Calculated properties

Q: What does GGA-PBEsol give for a neutral Cs vacancy in Cs2SnHg2Te4 [P-1] (36-atom cell)?
A: The mean outward relaxation of the nearest neighbours around the defect is -0.020 Å and the largest atomic shift in the host crystal is 0.163 Å.

Task: estimate the GGA-PBEsol result for neutral V_{O} (site 12 of 12) in MoO3 (molybdenum trioxide) [P1] (32-atom simulation cell) (remark: doubtful: the result may have an error that comes from the set-up or the analysis).
Answer: mean outward relaxation of the nearest neighbours around the defect 0.483 Å

Q: What does r²SCAN give for neutral Pt_{Pd} in Al1 Pd1 Pt2 [P4/mbm] (32-atom simulation cell)?
A: The mean outward relaxation of the nearest neighbours around the defect is -0.004 Å and the largest atomic shift in the host crystal is 0.023 Å.

Task: estimate the r²SCAN result for a neutral Bi vacancy in Ca5Bi3O12 [P-62m] (40-atom cell) (remark: doubtful: the cell, or its vacuum, may be too small for this result).
Answer: mean outward relaxation of the nearest neighbours around the defect 0.391 Å and largest atomic shift in the host crystal 1.018 Å